Calculated properties

DFT (r2SCAN) run on NbFeNiGa (I-4m2) finished: volume = 12.9 Å³/atom
vdW-DF-C09 run on ordered Sr0.5Ca0.5Ga, thin (010)-oriented layer, about 8 Å thick, orientation given in the ordered crystal's axes, with barium in place of the outermost calcium finished: work function = 1.51 eV
hybrid DFT (HSE06) run on Sn2SbSe4 (Fdd2) finished: theoretical band gap = 0.00 eV
WC run on In5P2AsSb2 (Cm), O substituting for P, 1 in 6 (remark: doubtful: it includes the strain energy of another functional's geometry) finished: substitution energy = -0.88 eV